formula & space group & theory & result \\
\hline
ZnCo$_2$CaGe$_2$ & P$\bar{3}$m1 & r²SCAN & principal EFG component V$_{zz}$ at the Ge site 1.57 ×10²¹ V/m²; Ge quadrupolar asymmetry parameter η$_Q$ 0.00; size of the Ge NMR quadrupolar coupling C$_Q$ 7.45 MHz; highest Ge NQR frequency 1.24 MHz \\
Pd$_2$CaAs$_2$ & P4/mmm & r²SCAN & lightness in the CIE L*a*b* color space 72; CIELAB red-green coordinate a* -2; b* value 13; CIELAB chroma C* 13 \\
Fe$_{14}$MnGe & Cmmm & r²SCAN & on-site magnetic moment m_Mn 3.08 μ_B; on-site magnetic moment m_Ge -0.12 μ_B \\
CoCr$_3$P$_4$ & Pm & r²SCAN & shear modulus G 91.5 GPa; Young's modulus 209 GPa; lateral contraction ratio ν 0.14; crystallographic density D$_x$ 5.36 g cm⁻³; bulk modulus of elasticity 94.2 GPa; universal anisotropic index 0.52 \\
AlMg$_5$Sc$_6$ & Cmmm & r²SCAN & density of states at the Fermi level 1.00 per eV per atom \\
AgPaVS4 & Imma & r²SCAN & barycentre of the filled part of the V 3d band referenced to the valence band edge E$_v$ -1.34 eV; electron occupation of the 3p subshell per sulfur atom 4.5; barycentre of the filled part of the S 3p band referenced to the valence band edge E$_v$ -3.51 eV \\
ZnFe$_4$V & F$\bar{4}$3m & r²SCAN & density of states at the Fermi level 0.33 per eV per atom \\
Cu$_2$La$_3$Ca & Pmc2$_1$ & r²SCAN & V/N 28.2 Å³ per atom \\
Ag$_5$Ba & F$\bar{4}$3m & r²SCAN & average Bader volume of Ba 24.1 Å³; average Bader volume of Ag 21.5 Å³ \\
PrMnSi & P4/nmm & r²SCAN & incompressibility 73 GPa \\
KSbO$_2$ & C2/c & r2SCAN shifted to the HSE06 gap & real part of the refractive index for E ∥ b at 589 nm 1.88; refractive index at 589 nm in a direction 23° from the a axis 1.98; 589 nm refractive index for polarization 12° off the c-axis 2.08 \\
HfFr$_4$Po$_4$ & I$\bar{4}$2m & r2SCAN+rVV10 & mean net atomic charge of Fr from Bader analysis 0.75 e; mean net atomic charge of Hf from Bader analysis 1.61 e; mean net atomic charge of Po from Bader analysis -1.15 e \\